Simulation summary

formula & symmetry & theory & elastic modulus C$_{11}$ [GPa] & elastic modulus C$_{12}$ [GPa] & elastic modulus C$_{13}$ [GPa] & elastic modulus C$_{33}$ [GPa] & elastic modulus C$_{44}$ [GPa] \\
\hline
MgBa$_2$Br$_6$ & P$\bar{3}$m1 & PET-MAD-S 1.6 (machine-learned potential) & 27.44 & 30.08 & 22.50 & 35.38 & 14.63 \\